Ti6Al2O (Fm-3m)
functional: vdW-DF-cx
remark: doubtful: it includes the strain energy of another functional's geometry
formation energy: -0.94 eV per atom

ZnGe2O5 (P-1)
functional: AK13
calculated band gap: 3.17 eV

BaSc2FeO6 (R-3)
functional: DFT (PBEsol)
calculated band gap: 0.00 eV

MgWN2 (P63/mmc)
functional: DFT-LDA
remark: doubtful: it includes the strain energy of another functional's geometry
formation energy: -1.30 eV per atom

TiSi3NbC5 (P3m1), +1% uniaxial strain along [0001]
functional: HSE06 hybrid DFT
electronic density of states near the Fermi level (within about 0.2 eV): 0.222 states/eV per atom

Cs2CrClBr5 (I4mm), +1.2% biaxial strain in the (001) plane
functional: PET-OMat-S (machine-learned potential)
strain energy per atom: 0.220 meV/atom
half-trace of the in-plane stress tensor (compression negative): 0.074 GPa

CuGaSiTe4 (I-4)
functional: rSCAN
hole effective mass (harmonic mean over directions): 0.298 mₑ

TiPd5Si (P4/mmm)
functional: r2SCAN meta-GGA
calculated band gap: 0.00 eV

La2Pt2Ag (Cmmm)
functional: MACE-MPA-0 (machine-learned potential)
lowest optical phonon frequency at Γ (imaginary shown as negative): 38.76 cm^-1

SrMnNiSi2 (C2), on the lattice of SrMnNiGe2
functional: HSE06 hybrid DFT
net spin moment: 0.70 Bohr magnetons per atom

C2H6Br5SeTa (Cmc21), -0.8% biaxial strain in the (100) plane
functional: r²SCAN+D3(BJ)
lattice parameter a: 8.497 Å
unit-cell parameter b: 12.18 Å
c-axis length: 11.36 Å
crystal density: 3.896 g/cc
mean distance to the closest neighbouring atom: 1.698 Å
shortest H nearest-neighbour distance: 1.085 Å

Ni3In4Sn (P4mm), +2.25% uniaxial strain along [110]
functional: r2SCAN meta-GGA
average volume per atom: 18.3 Å³ per atom

C16H4Cl4N4 (P-1), +1% biaxial strain in the (010) plane
functional: PET-OMAD-S+D3(BJ) (machine-learned potential)
remark: doubtful: it relaxed to a cell whose proportions differ from the given one's by over 8%
strain energy per atom: 0.104 meV/atom
half-trace of the in-plane stress tensor (compression negative): 0.091 GPa

Rh5Al3 (Cmmm), +1% biaxial strain in the (010) plane
functional: CHGNet 0.3.0 (machine-learned potential)
strain energy per atom: 1.676 meV/atom
half-trace of the in-plane stress tensor (compression negative): 1.976 GPa

Ce2GeCl2 (P-3m1), at 8 GPa
functional: rev-vdW-DF2
net spin moment: 0.34 Bohr magnetons per atom

BaSiOSe2 (P212121)
functional: HSE06 hybrid DFT
average volume per atom: 25.8 Å³ per atom

Fr3CuAg2As2 (C2/m)
functional: HSE06 hybrid DFT
calculated minimum vertical band gap: 1.949 eV
hole effective mass (harmonic mean over directions): 0.938 mₑ

double perovskite barium indium niobate
functional: MACE-MPA-0+D3(BJ) (machine-learned potential)
formation energy: -2.79 eV per atom

V5In (Cmmm)
functional: PET-MAD-S 1.6 (machine-learned potential)
average volume per atom: 14.6 Å³ per atom

manganese selenide (MnSe) (R-3m)
functional: DFT-LDA
net spin moment: 0.00 Bohr magnetons per atom

HfTa4MoSi4 (P4/m)
functional: r2SCAN meta-GGA
formation energy: -0.57 eV per atom

ZrCo5 (F-43m), -2.4% uniaxial strain along [111]
functional: DFT-LDA
strain energy per atom: 5.543 meV/atom
axial stress under uniaxial loading (tensile positive): -6.498 GPa

Co2PdMn4 (I4mm)
functional: DFT (PBEsol)
remark: not the ground state; doubtful
calculated band gap: 0.00 eV

C2H6Zn (P21/c), at 2 GPa
functional: HSE06+D3
average volume per atom: 8.5 Å³ per atom

PdFeCo6 (Cmmm)
functional: AM05
net spin moment: 1.59 Bohr magnetons per atom

CoPt3 (Cmmm)
functional: HSE06 hybrid DFT
remark: doubtful: it includes the strain energy of another functional's geometry
formation energy: -0.36 eV per atom

NiAgIn4 (P4/mmm)
functional: SevenNet-l3i5 (machine-learned potential)
elastic tensor component C44: 13.48 GPa
Voigt-Reuss-Hill Poisson ratio ν_VRH: 0.382
polycrystalline longitudinal sound velocity: 3.147 km s⁻¹
transverse sound velocity vt of the polycrystalline aggregate: 1.375 km s⁻¹
ΘD (elastic): 162.8 K

In4CO4 (Cmc21)
functional: DFT (PBEsol)
formation energy: -0.93 eV per atom

YSc2In2N5 (R3m), +0.5% uniaxial strain along [0001]
functional: MACE-MPA-0 (machine-learned potential)
average volume per atom: 12.8 Å³ per atom

ZnWSe4 (Cc)
functional: DFT (PBEsol)
energy per atom referenced to the P2/c atomic arrangement: -38.57 meV/atom

carbon disulfide (CS2) (Pbcn)
functional: DFT-LDA
average volume per atom: 22.4 Å³ per atom

UAl3 (Pm-3m)
functional: DFT (PBEsol)
electronic density of states near the Fermi level (within about 0.4 eV): 1.419 states/eV per atom
G_VRH: 70.02 GPa
VRH-averaged elastic modulus E: 168.3 GPa
maximum spin magnetic moment on a single atom: 1.878 μ_B
Voigt-Reuss-Hill Poisson ratio ν_VRH: 0.202
polycrystalline longitudinal sound velocity: 5.167 km s⁻¹